At the PET-MAD-S 1.6+D3(BJ) (machine-learned potential) level, a 2D slab of monoclinic SnGeS2Se2 (Pm) (2 layers) shows a cleavage energy of 0.4 J/m2. At the PET-MAD-S 1.6 (machine-learned potential) level, monoclinic MoTaO4(001) (P2_1/c) (5.0 Å film) shows a surface energy of 1.4 J/m2.